Simulation summary

| crystal | space group | functional | result |
|---|---|---|---|
| InSc2Y | No. 71 | DFT-r2SCAN | average volume of yttrium atoms by Bader partitioning 20.2 Å3; average volume of scandium atoms by Bader partitioning 19.2 Å3; average volume of indium atoms by Bader partitioning 39.4 Å3 |
| TiAlLa3Se7 | No. 173 | r2SCAN+rVV10 | average volume of lanthanum atoms by Bader partitioning 21.7 Å3; average volume of aluminum atoms by Bader partitioning 5.9 Å3; average volume of titanium atoms by Bader partitioning 11.6 Å3; average volume of selenium atoms by Bader partitioning 32.2 Å3 |
| YLa3Se6 | No. 14 | r2SCAN+rVV10 | average volume of lanthanum atoms by Bader partitioning 22.4 Å3; average volume of yttrium atoms by Bader partitioning 14.8 Å3; average volume of selenium atoms by Bader partitioning 35.5 Å3 |
| ilesite (MnSO4·4H2O) | - | r2SCAN+U+rVV10 | average volume of manganese atoms by Bader partitioning 10.1 Å3; average volume of hydrogen atoms by Bader partitioning 1.8 Å3; average volume of sulfur atoms by Bader partitioning 3.5 Å3; average volume of oxygen atoms by Bader partitioning 16.3 Å3 |